First-principles data

TiSSe (space group P-3m1, no. 164), Cl incorporated on the S sublattice (ClS), 1 in every 8 substituted
functional: r2SCAN+D3(BJ)
remark: doubtful
density of states within about 0.4 eV of the Fermi level: 0.422 states/eV per atom

Zr$_{2}$CN (space group R-3m, no. 166)
functional: r²SCAN
density of states within about 0.4 eV of the Fermi level: 0.233 states/eV per atom